First-principles data

DFT (PBE) gives Au$_3$Tm [C2/m, monoclinic] a modulus of elasticity in shear of 27.1 GPa and a tensile modulus of 75 GPa. r2SCAN meta-GGA predicts that Ga$_2$BaSe$_4$ [Cccm, orthorhombic] has a modulus of elasticity in shear of 17 GPa and a tensile modulus of 43 GPa. r2SCAN+U gives monoclinic FeAsO4 [P21/c] a modulus of elasticity in shear of 41 GPa and a tensile modulus of 104 GPa. r2SCAN meta-GGA gives orthorhombic SnTi$_3$ a modulus of elasticity in shear of 47 GPa and a tensile modulus of 126 GPa. r2SCAN meta-GGA predicts that ZnNiSb [P4/nmm, tetragonal] (ISPIN = 1) has a modulus of elasticity in shear of 49 GPa and a tensile modulus of 128 GPa. r2SCAN+rVV10 predicts that thallium metaniobate [Fd$\bar{3}$m, cubic] has a modulus of elasticity in shear of 82 GPa and a tensile modulus of 207 GPa. r2SCAN meta-GGA gives GdGa2 [P6/mmm] a modulus of elasticity in shear of 63 GPa. r2SCAN meta-GGA predicts that Li$_3$NaF$_4$ [R$\bar{3}$m, rhombohedral] has a modulus of elasticity in shear of 45.6 GPa and a tensile modulus of 112 GPa.